DFT results

- Cs2US4 (space group I4/mmm): r²SCAN lowest optical phonon at the zone centre (negative if imaginary) 49.92 cm⁻¹
- hexagonal indium monobismuthide (space group P$\bar{6}$m2), +2% [0001] uniaxial strain: PET-OMAD-S (machine-learned potential) (remark: doubtful: it relaxed to a cell whose proportions differ from the given one's by over 8%) energy relative to the unstrained cell 1.276 meV/atom, uniaxial stress, positive in tension 0.735 GPa